Simulation summary

RPBE//rev-vdW-DF2 run on P adlayer on the Si-terminated t-MoSi2(112) surface, periodic surface cell of 1.24 square nanometres (remark: not checked against measurements) finished: mean formation energy per adsorbate (0.8 per nm², against PH3(g) and H2(g)) = -0.80 eV, mean formation energy per adsorbate (2.4 per nm², against PH3(g) and H2(g)) = -0.82 eV, mean formation energy per adsorbate (4.8 per nm², against PH3(g) and H2(g)) = -0.55 eV